Computed values

Within ωB97M-V//r2SCAN+rVV10, Co(acac)3 adsorbed on α-cristobalite SiO2(101) with 4.9 single silanols per nm² (0.61 intact molecules per nm²) (remark: the same calculation in r2SCAN+rVV10 missed its lab check) is found to have an adsorption energy (negative if bound) of -1.49 eV.
clean amorphous HfO2 with adsorbed TiCl4 (0.84 intact molecules per nm²) was studied in HSE06-D3//r2SCAN+rVV10 (remark: not checked against measurements; partly dissociated, with a bond stretched by over 18%; one small patch, and a learned potential made the glass), where its adsorption energy (negative if bound) equals -3.50 eV.
SiH2(NHtBu)2 adsorbed on Si(111), with one H on each top Si atom (0.65 intact molecules per nm²) was studied in r2SCAN+rVV10 (remark: not checked against measurements), where its adsorption energy (negative if bound) equals -0.44 eV.
Zn(C2H5)2/Mo(110) (clean surface) (0.89 intact molecules per nm²) was studied in r2SCAN+rVV10 (remark: this method missed its lab check; at best metastable, as a reacted form is lower in r2SCAN+rVV10), where its adsorption energy (negative if bound) equals -2.04 eV.
Within HSE06-D3//r2SCAN+rVV10, B2H6 adsorbed on Si0.5Ge0.5(100), with OH on each dimer's Si and H on its Ge, on alternate sides of the row (coverage 0.82 per nm², intact) (remark: not checked against measurements; one random arrangement of the alloy) is found to have an adsorption energy (negative if bound) of -0.32 eV.
octafluorocyclobutane adsorbed on Ge(100)-(2×1), with one Cl on each dimer atom (0.78 intact molecules per nm²) was studied in rev-vdW-DF2//r2SCAN+rVV10 (remark: not checked against measurements), where its adsorption energy (negative if bound) equals -0.18 eV.
Within r2SCAN+rVV10, SF4 adsorbed on Ir(111), with a quarter layer of O in fcc hollows (2×2) (coverage 0.98 per nm², intact) (remark: not checked against measurements; at best metastable, as a reacted form is lower in r2SCAN+rVV10) is found to have an adsorption energy (negative if bound) of -0.82 eV.
AlH2F_ads on ruthenium (0001) was studied in r2SCAN+rVV10//rev-vdW-DF2 (remark: the same calculation in rev-vdW-DF2 missed its lab check), where its adsorption energy (negative if bound) equals -4.02 eV and its formation energy (against Al(s), HF(g) and H2(g)) equals -4.35 eV.
thiophene adsorbed on bare cubic TaN(100), distorted (0.65 intact molecules per nm²) was studied in vdW-DF2 (remark: the same calculation in r2SCAN+rVV10 missed its lab check; the thin slab distorts; the surface is metastable, as it has a lower form), where its adsorption energy (negative if bound) equals -1.76 eV.
Within r2SCAN+rVV10, adsorbed Si2H6 on β-Si3N4(0001) with surface densities of 6.0 nm⁻² NH2 and 6.0 nm⁻² NH (0.67 intact molecules per nm²) (remark: not checked against measurements) is found to have an adsorption energy (negative if bound) of -0.34 eV.
Within HSE06-D3//r2SCAN+rVV10, GeH4 adsorbed on bare bixbyite Y2O3(111) (coverage 0.52 per nm², intact) (remark: not checked against measurements) is found to have an adsorption energy (negative if bound) of -0.54 eV.
Within RPBE//rev-vdW-DF2, RuCp2 adsorbed on Ru/Si-terminated CsCl-type RuSi(110) (remark: the same calculation in rev-vdW-DF2 missed its lab check) is found to have an adsorption energy (negative if bound) of 0.40 eV and a formation energy (against Ru(s), CH4(g) and H2(g)) of 13.40 eV.